First-principles data

1. wurtzite AlN, substitutional Ca impurity at the Al site (CaAl), charge 0, spin 1/2, about Cs symmetry, nucleus: Ca with 5 N at 2.18 to 2.91 Å, part of the defect, 2.22 Å from the atom with the most spin: DD-PBE0 on HSE06 geometries (remark: the isotropic part lacks core polarization) isotropic ⁴³Ca hyperfine coupling a -12.1 MHz, anisotropic ⁴³Ca hyperfine constant b (A∥ = a + 2b) -8.34 MHz
2. monoclinic HfO2, Ca-N pair (CaHf–NO), charge +1, spin 1, on the O site with 3 Hf at a mean 2.08 Å, about C1 symmetry, nucleus: Ca with 6 O at 2.14 to 2.43 Å and 1 N at 2.37 Å, part of the defect, 2.37 Å from the atom with the most spin: HSE (remark: the isotropic part lacks core polarization) isotropic ⁴³Ca hyperfine coupling a 0.12 MHz, anisotropic ⁴³Ca hyperfine constant b (A∥ = a + 2b) -0.91 MHz
3. beta-Ga2O3, Ca-Ga pair (Ca_Ga–Ga_i), charge +1, spin 1/2, on the Ga site with 6 O at a mean 2.00 Å, about C1 symmetry, nucleus: Ca with 6 O at 2.16 to 2.30 Å, part of the defect, 5.9 Å from the atom with the most spin: PBEsol on HSE06 geometries (remark: this charge is never the stable one; the isotropic part lacks core polarization) isotropic ⁴³Ca hyperfine coupling a -0.35 MHz, anisotropic ⁴³Ca hyperfine constant b (A∥ = a + 2b) -0.04 MHz
4. wurtzite GaN (P63mc), Ca on Ga's site next to F on N's site, charge 0, spin 1/2, about C1 symmetry, nucleus: Ca with 1 F at 2.18 Å and 3 N at 2.21 to 2.24 Å, part of the defect, 3.12 Å from the atom with the most spin: DD-PBE0 on HSE06 geometries (remark: this charge is never the stable one; the isotropic part lacks core polarization) isotropic ⁴³Ca hyperfine coupling a -24.5 MHz, anisotropic ⁴³Ca hyperfine constant b (A∥ = a + 2b) -3.15 MHz
5. α-Al2O3 (R-3c), Ca on Al's site next to N on O's site, charge +1, spin 1/2, about C1 symmetry, nucleus: Ca with 5 O at 2.09 to 2.50 Å and 1 N at 2.40 Å, part of the defect, 2.4 Å from the atom with the most spin: PBEsol on HSE06 geometries (remark: this charge is never the stable one; the isotropic part lacks core polarization) isotropic ⁴³Ca hyperfine coupling a 0.72 MHz, anisotropic ⁴³Ca hyperfine constant b (A∥ = a + 2b) -0.19 MHz